At the vdW-DF3-opt1 level, LaRhH6 (space group R-3m, #166) shows a volume of 9.0 Å³ per atom.

According to r2SCAN+rVV10, Co2Ga2S5 (space group P6_3/mmc, #194) has a net magnetic moment of 0.22 μB per atom.

According to PET-OMAD-S (machine-learned potential), Ga2BPAs2 (space group Imm2, #44) has a bulk modulus of 86 GPa.

As measured, MgGeO3 (phase not stated) has a refractive index of 1.755 (at 589 nm, middle principal value). According to HSE06+BSE, MgGeO3 (space group P2_1/m, #11) has a binding energy of the lowest direct exciton of 0.744 eV, an energy of the lowest bright exciton of 4.677 eV and a refractive index at 589 nm with excitons of 1.795.

At the HSE06 level, V2PdCu (space group P4/mmm, #123) shows a density of states within about 0.2 eV of the Fermi level of 0.597 states/eV per atom, a mean Fermi velocity of 4.281 10⁵ m/s, a shear modulus (Hill average) of 73.02 GPa, a Young's modulus (Hill average) of 195.1 GPa, an elastic constant C11 of 250.2 GPa and an elastic constant C12 of 219.9 GPa.

At the BEEF-vdW level, CH3BCl5NSi (space group P2_1/m, #11) shows a theoretical smallest direct gap of 5.245 eV.

According to MGGAC, AuSn4InSb4 (space group P2, #3) (at 4.5 gigapascals) has a density of states within about 0.2 eV of the Fermi level of 0.441 states/eV per atom.

According to rigid-ion Morse (force field), Sr3Al2O6 (space group I4/mmm) (-2.4% biaxial strain in the (100) plane) has an energy relative to the unstrained cell of 5.016 meV/atom and a mean in-plane stress, positive in tension of -2.716 GPa.